r2SCAN+rVV10 gives the etch step Cl2(g) → Cl (on a further H) + Cl (on the site's own Si and its neighbour Si), with the surface's Si-Si (the named bond) and Si-H parted, which frees HCl (the first reaction of Cl2 near the Si-Si chain bond of (*Si)(*SiH)SiCl2; once the site has reacted with 1 HCl) on (110) surface of silicon with every outermost atom terminated by a single hydrogen atom (1.25 nm² slab model) a zero-point correction to the activation barrier (from the adsorbed state) of -0.02 eV, a zero-point correction to the transition-state energy (relative to the separated reactants) of 0.00 eV, a zero-point correction to the adsorption energy before reaction of 0.02 eV and a zero-point correction to the reaction energy (from the separated reactants to the product) of 0.06 eV.

r2SCAN+rVV10 predicts that the reaction O-SiH2I* + O3 → O-SiHI(OOOH)* (oxidant's insertion; following O-H* + SiH2I2 → O-SiH2I* + HI; the grafted Si is bonded to one O of the surface) on α-cristobalite SiO2(101) with 4.9 single silanols per nm² (1.63 nm² cell) has a zero-point correction to the activation barrier (from the adsorbed state) of -0.11 eV, a zero-point correction to the transition-state energy (relative to the separated reactants) of -0.06 eV, a zero-point correction to the adsorption energy before reaction of 0.04 eV and a zero-point correction to the reaction energy (from the separated reactants to the product) of 0.19 eV.